Task: estimate the DD-r²SCANH result for alpha-krypton(II) fluoride.
Answer: theoretical smallest direct gap 8.582 eV

Task: estimate the HSE06+D3 result for C8H8N2S2 (C2/c) (at 3 GPa).
Answer: theoretical smallest direct gap 2.035 eV

Q: What does PBEsol give for SrGe2Se3 (Immm)?
A: The theoretical smallest direct gap is 0.952 eV.

Q: What does EV93 give for S (R-3) (at 1.5 GPa)?
A: The theoretical smallest direct gap is 2.417 eV.

Task: estimate the HSE06 result for ilmenite-type calcium metastannate (applied [1-100]–[11-20] shear of +0.75%).
Answer: theoretical smallest direct gap 5.022 eV and median energy of the optical transitions 10.74 eV

Task: estimate the HSE06+D3 result for MgIn2SnO6 (P-3m1).
Answer: theoretical smallest direct gap 1.533 eV and median energy of the optical transitions 9.641 eV

Task: estimate the HSE06 result for PbCd4Se5 (Imm2, #44) (uniaxial strain ε = -4.5% along [001]).
Answer: theoretical smallest direct gap 2.208 eV, energy relative to the unstrained cell 3.805 meV/atom and uniaxial stress, positive in tension -0.713 GPa

Task: estimate the B1WC result for ordered Sr0.8Ba0.2O (I4/m, #87).
Answer: theoretical smallest direct gap 3.844 eV

Task: estimate the GW (G0W0@r²SCAN) result for GeIBr2 (C2/m, #12) (P = 2 GPa).
Answer: theoretical smallest direct gap 4.360 eV

Q: What does HSE06 give for Zn4InGaO7 (P63/mmc, #194)?
A: The theoretical smallest direct gap is 2.752 eV.

Q: What does r²SCAN+D3(BJ) give for C50H60N4S2 (P-1, #2) (P = 4 GPa)?
A: The theoretical smallest direct gap is 0.772 eV.

Q: What does HSE06 give for RaCaScSbO6 (F-43m, #216)?
A: The theoretical smallest direct gap is 5.387 eV.